Simulation summary

Within r2SCAN ΔSCF on r2SCAN+rVV10 geometries, a surface Zn atom (bonded to 3 O, and to C of the adsorbate; 0.3 Å above the adsorbate-free surface's top heavy atom) beside the adsorbed product of the step AlMe2(OiPr) → AlMe(OiPr)* + Me* on adsorbate-free wurtzite-type ZnO(10-10) (θ = 0.75 nm⁻²) (remark: its lab check passed, but had no case like this; its calibration, in a metal, may not carry over; the product may have lower forms) is found to have a Zn 2p3/2 binding energy (referenced to the vacuum level of the adsorbate-free surface, calibrated to one measured line) of 1026.02 eV.